DFT results

When P substituting for O in tetragonal zircon BiVO4 (I41/amd) (1 in 24) is calculated with AM05, the total spin magnetic moment of the cell is 1 μ_B and the largest local magnetic moment (spin contribution) is 0.752 μ_B.

We ran rSCAN on the point defect V_O[0] in BaOsTeO6 (P312) (27-atom simulation cell) and found that its total spin magnetic moment of the cell is 4 μ_B and its largest local magnetic moment (spin contribution) is 1.827 μ_B.

When the Ta2TiO6(001) surface (P4_2/mnm) (13.3 Å thick film) is calculated with PBEsol, the density of states within about 0.2 eV of the Fermi energy is 0.432 states/eV per atom, the spin polarization ratio near the Fermi energy is 27.97 % and the largest local magnetic moment (spin contribution) is 0.277 μ_B.

We ran BEEF-vdW on ordered Cd0.6Zn0.4Te (Cm) and found that its CBM effective mass is 0.07 m₀.

When the (001) surface of Hf2Ni2Zn3 (C2/m) (11.6 Å film) is calculated with vdW-DF-C09, the work function Φ is 3.5 eV.

We ran r2SCAN on the point defect V_Y[0] in Y4Bi3 (I-43d) (28-atom cell, Y-rich growth conditions) and found that its defect formation energy is 0.7 eV.

When a (110) slab of Fe2CuAl3 (thickness of about 8 Å, with substitution of the outermost Cu by Ag) is calculated with HSE06, the density of states within about 0.2 eV of the Fermi energy is 0.198 states/eV per atom, the spin polarization ratio near the Fermi energy is 23.81 % and the largest local magnetic moment (spin contribution) is 2.860 μ_B.

We ran BEEF-vdW on Zr substituting for La in LaAu3As2 (P-1) (1 in 4) (remark: doubtful: it includes the strain energy of another functional's geometry) and found that its substitution energy is 2.4 eV.